diamond(111), with one H on each top C atom, after adsorbing 1.1 HCl per nm² (0.88 nm² cell) was studied in r2SCAN+rVV10 (remark: a rebuilt layer, which a real surface needn't reach), where its mean QTAIM (Bader) atomic charge in the starting surface, surface C subsequently bonded to 1 added Cl equals 0.02 e, its mean Bader charge of surface C bonded to 1 added Cl, after modification equals 0.08 e, its mean C–C back-bond length before modification, for back bonds that stay intact, surface C bonded to 1 of the added Cl equals 1.532 Å and its post-modification average C–C back-bond distance (unbroken bonds) at surface C sites with 1 added Cl equals 1.527 Å.

Within r2SCAN+rVV10, Si(111), each top Si atom capped by one H, after adsorption of 3.5 H nm⁻² (1.15 nm² cell) (remark: a rebuilt layer, which a real surface needn't reach) is found to have a Bader charge before modification (mean), lifted surface Si bonded to 1 added H of 0.67 e and a mean q_Bader(Si) after modification, lifted surface Si bonded to 1 added H atoms of 2.07 e.

4H-SiC(11-20), clean before adsorbing 3.7 H nm⁻² (1.07 nm² cell) was studied in r2SCAN+rVV10, where its mean QTAIM (Bader) atomic charge in the starting surface, surface Si subsequently bonded to 1 added H equals 2.76 e, its mean Bader charge of surface Si bonded to 1 added H, after modification equals 2.89 e, its mean Si–C back-bond length before modification, for back bonds that stay intact, surface Si bonded to 1 of the added H equals 1.796 Å and its mean bond distance from surface Si carrying 1 added H to its back-bonded C neighbours, intact bonds, after modification equals 1.876 Å.

Within r2SCAN+rVV10, O adsorbed on clean ZrN(100), coverage 9.5 nm⁻² (0.84 nm² cell) (remark: a rebuilt layer, which a real surface needn't reach; the slab may be too thin) is found to have a mean QTAIM (Bader) atomic charge in the starting surface, surface Zr subsequently bonded to 3 added O of 1.99 e, a mean Bader charge of surface Zr bonded to 3 added O, after modification of 2.49 e, a mean Zr–N back-bond length before modification, for back bonds that stay intact, surface Zr bonded to 3 of the added O of 2.293 Å and a mean bond distance from surface Zr carrying 3 added O to its back-bonded N neighbours, intact bonds, after modification of 2.272 Å.

Cl adsorbed on clean Au(100), coverage 3.0 nm⁻² (1.34 nm² cell) was studied in r2SCAN+rVV10, where its mean QTAIM (Bader) atomic charge in the starting surface, surface Au subsequently bonded to 1 added Cl equals -0.05 e, its mean Bader charge of surface Au bonded to 1 added Cl, after modification equals 0.13 e, its mean Au–Au back-bond length before modification, for back bonds that stay intact, surface Au bonded to 1 of the added Cl equals 2.891 Å and its post-modification average Au–Au back-bond distance (unbroken bonds) at surface Au sites with 1 added Cl equals 2.953 Å.

Within r2SCAN+rVV10, S adsorbed on clean Ru(10-10), coverage 13.1 nm⁻² (0.92 nm² cell) (remark: a rebuilt layer, which a real surface needn't reach; r2SCAN+rVV10's magnetism here may be an artefact) is found to have a Bader charge before modification (mean), lifted surface Ru bonded to 4 added S of -0.04 e, a mean q_Bader(Ru) after modification, lifted surface Ru bonded to 4 added S atoms of 0.52 e, a Ru–Ru distance prior to modification, averaged over the intact back bonds of a lifted surface Ru that ends up bound to 4 added S of 2.652 Å and a bond length d_avg after modification (unbroken backbonds to Ru neighbors, lifted surface Ru coordinated to 4 added S) of 2.820 Å.

Within r2SCAN+rVV10, GaN(10-10) with 6.1 × 10¹⁴ NH2 cm⁻² replaced by Cl, starting from one NH2 per top Ga and one H per top N (0.99 nm² cell) is found to have a mean QTAIM (Bader) atomic charge in the starting surface, surface Ga subsequently bonded to 1 added Cl of 1.69 e, a mean Bader charge of surface Ga bonded to 1 added Cl, after modification of 1.67 e, a mean Ga–N back-bond length before modification, for back bonds that stay intact, surface Ga bonded to 1 of the added Cl of 1.954 Å and a mean bond distance from surface Ga carrying 1 added Cl to its back-bonded N neighbours, intact bonds, after modification of 1.945 Å.

GeO2(110) (rutile, fluorinated, 5.6 terminal + 5.6 bridging F per nm²) after 1:2 replacement of O by F at 0.9 O sites per nm² (1.07 nm² cell) was studied in r2SCAN+rVV10 (remark: a rebuilt layer, which a real surface needn't reach; sensitive to the slab's thickness), where its mean QTAIM (Bader) atomic charge in the starting surface, surface Ge subsequently bonded to 1 added F equals 2.64 e, its mean Bader charge of surface Ge bonded to 1 added F, after modification equals 2.66 e, its mean Ge–O back-bond length before modification, for back bonds that stay intact, surface Ge bonded to 1 of the added F equals 1.922 Å and its mean bond distance from surface Ge carrying 1 added F to its back-bonded O neighbours, intact bonds, after modification equals 1.899 Å.

initially bare Mo(100), after adsorbing 2.5 Br per nm² (0.79 nm² cell) was studied in r2SCAN+rVV10 (remark: r2SCAN+rVV10's magnetism here may be an artefact), where its mean QTAIM (Bader) atomic charge in the starting surface, surface Mo subsequently bonded to 1 added Br equals -0.10 e, its mean Bader charge of surface Mo bonded to 1 added Br, after modification equals 0.04 e, its mean Mo–Mo back-bond length before modification, for back bonds that stay intact, surface Mo bonded to 1 of the added Br equals 2.713 Å and its post-modification average Mo–Mo back-bond distance (unbroken bonds) at surface Mo sites with 1 added Br equals 2.817 Å.

Within r2SCAN+rVV10, fluorinated bixbyite Y2O3(111), with 3.1 bridging F per nm², after adsorbing 3.1 HF per nm² (1.94 nm² cell) (remark: a rebuilt layer, which a real surface needn't reach) is found to have a mean QTAIM (Bader) atomic charge in the starting surface, surface Y subsequently bonded to 1 added F of 2.22 e, a mean Bader charge of surface Y bonded to 1 added F, after modification of 2.25 e, an avg. length of intact Y–F/Y–O back bonds, before modification, surface Y binding 1 added F of 2.279 Å and a mean bond length of the unbroken Y–F and Y–O backbonds after surface modification (surface Y bound to 1 of the added F atoms) of 2.328 Å.

H/Si0.5Ge0.5(100)-p(2×2) (buckled dimers) at 6.5 H nm⁻², from the clean surface (1.23 nm² cell) was studied in r2SCAN+rVV10 (remark: one random arrangement of the alloy), where its mean QTAIM (Bader) atomic charge in the starting surface, surface Ge subsequently bonded to 1 added H equals 0.03 e, its mean Bader charge of surface Ge bonded to 1 added H, after modification equals 0.14 e, its mean length of the intact back bonds to Ge, Si before the modification (surface Ge bonded to 1 H of the added atoms) equals 2.488 Å and its mean length of the intact back bonds to Ge, Si after the modification (surface Ge bonded to 1 H of the added atoms) equals 2.431 Å.

the clean hexagonal La2O3(0001) surface after substitution of 7.5 O nm⁻² by 2 Cl each (1.20 nm² cell) was studied in r2SCAN+rVV10 (remark: a rebuilt layer, which a real surface needn't reach), where its mean QTAIM (Bader) atomic charge in the starting surface, surface La subsequently bonded to 2 added Cl equals 2.08 e, its mean Bader charge of surface La bonded to 2 added Cl, after modification equals 2.07 e, its mean La–O back-bond length before modification, for back bonds that stay intact, surface La bonded to 2 of the added Cl equals 2.418 Å and its mean bond distance from surface La carrying 2 added Cl to its back-bonded O neighbours, intact bonds, after modification equals 2.347 Å.

Within r2SCAN+rVV10, HF/a-InGaZnO4 (coverage 3.4 nm⁻², clean starting surface) (1.16 nm² cell) (remark: a rebuilt layer, which a real surface needn't reach; one patch of a glass that a learned potential made) is found to have a mean QTAIM (Bader) atomic charge in the starting surface, surface In subsequently bonded to 2 added F of 1.84 e, a mean Bader charge of surface In bonded to 2 added F, after modification of 2.04 e, a mean In–O back-bond length before modification, for back bonds that stay intact, surface In bonded to 2 of the added F of 2.123 Å and a mean bond distance from surface In carrying 2 added F to its back-bonded O neighbours, intact bonds, after modification of 2.188 Å.

Within r2SCAN+rVV10, NH2-functionalized reconstructed α-cristobalite SiO2(101) after replacing 0.6 NH2 per square nanometre with F (1.63 nm² cell) (remark: the surface is metastable, as it has a lower form) is found to have a mean QTAIM (Bader) atomic charge in the starting surface, surface Si subsequently bonded to 1 added F of 3.33 e, a mean Bader charge of surface Si bonded to 1 added F, after modification of 3.37 e, a mean Si–O back-bond length before modification, for back bonds that stay intact, surface Si bonded to 1 of the added F of 1.623 Å and a mean bond distance from surface Si carrying 1 added F to its back-bonded O neighbours, intact bonds, after modification of 1.607 Å.

Within r2SCAN+rVV10, a rearranged form of bare C54-TiSi2(001), after adsorbing 7.7 S per nm² (1.57 nm² cell) (remark: a rebuilt layer, which a real surface needn't reach) is found to have a mean QTAIM (Bader) atomic charge in the starting surface, surface Ti subsequently bonded to 2 added S of 1.25 e, a mean Bader charge of surface Ti bonded to 2 added S, after modification of 1.32 e, a ⟨d⟩ before modification (intact back bonds to Si and Ti, surface Ti receiving 2 added S) of 2.615 Å and a bond distance averaged over the intact back bonds from surface Ti carrying 2 added S to its Si and Ti neighbors, after modification of 2.690 Å.